Calculated properties

[PET-OMAD-S (machine-learned potential)] ordered Hf₀.₅Zr₀.₅N [P-6m2, #187]: VRH shear modulus G = 150.1 GPa, Young's modulus E in the Hill approximation = 371.4 GPa, C11 = 447.2 GPa, C12 = 149.4 GPa, C13 = 117.8 GPa, C33 = 458.0 GPa
[PBEsol+D3(BJ)] AlBNP [P-6m2, #187], at 2 GPa: computed band gap = 0.6 eV
[PBE] InGa₃Al₂N₆ [Cm, #8], -1% biaxial strain in the (001) plane: elastic strain energy = 2.410 meV/atom, mean in-plane stress σ_∥ (positive = tensile) = -3.236 GPa
[PET-MAD-S 1.6 (machine-learned potential)] CuInSn₂P₄ [I-4, #82], -1.2% uniaxial strain along [001]: V/N = 23 Å³/atom